r2SCAN meta-GGA run on Cs3RbMg2Pb2 [Pm] finished: Mg–Pb nearest-neighbor distance = 2.83 Å, Rb–Pb nearest-neighbor distance = 4.03 Å, Cs–Pb nearest-neighbor distance = 4.07 Å, shortest Cs–Cs bond length = 4.08 Å, Cs–Rb nearest-neighbor distance = 4.09 Å